PET-OMAD-S (machine-learned potential) gives ScInGaN3 [P21/m, #11] a min. optical phonon freq. at Γ (imag. as negative) of 109.3 cm^-1.
revTPSS predicts that Mn at the Cu position in RuCu2Al6 [P-3m1, #164] (substituted fraction x = 1/8) (remark: doubtful: it includes the strain energy of another functional's geometry) has a substitution energy E_sub of 0.96 eV.
PBE0@PBE predicts that a (101)-oriented film of germania (thickness ≈ 7 Å, Se substituted for the outermost O) has an ionization potential of 6.04 eV.
DFT (PBEsol) predicts that Zr8SiCN6 [C2/m] (remark: doubtful: the cell and its end members may not have kept one structure) has a formation energy referenced to the P2/m phases of Zr4CN3 and Zr4SiN3 of 46.60 meV per atom.
DFT (PBE) predicts that neutral antisite Ru on the Ir sublattice (site 1 of 2) in TiRuIr2O8 [Pmmm, #47] (24-atom supercell) has a DOS within ~0.4 eV of E_F of 0.523 states/eV per atom.
PBE+D3(BJ) predicts that a 2D form of zirconium molybdate [P-3m1, #164] (3-layer slab) has a calculated min. direct gap of 3.235 eV.
DFT (PBE) gives a (100)-oriented C11b niobium disilicide surface (film thickness 8.2 Å) a ⟨d_NN⟩ of 2.593 Å, a film thickness (nucleus to nucleus) of 6.367 Å and a minimum distance between any two atoms of 2.525 Å.
DFT (PBEsol) predicts that a (001)-oriented KAgSiO3 surface [C2/c, #15] (film thickness 10.0 Å) has an E_surf of -0.10 J/m^2.
PET-OMat-S (machine-learned potential) predicts that Ni at the Ti position in FeB-type titanium monosilicide (substituted fraction x = 1/16) has a substitution energy E_sub of 2.08 eV.
DFT (LDA) gives a neutral N vacancy (site 3 of 5) in In6N5P [P3m1] (36-atom cell) a DOS within ~0.4 eV of E_F of 0.129 states/eV per atom.
DFT (LDA) gives a (100)-oriented HfWO4 surface [Pmn21, #31] (film thickness 6.1 Å) (remark: doubtful: it includes the strain energy of another functional's geometry) an E_surf of 1.39 J/m^2.
DFT (LDA) gives Pb2SSe [C2/m] an atomic volume of 26.2 Å^3/atom.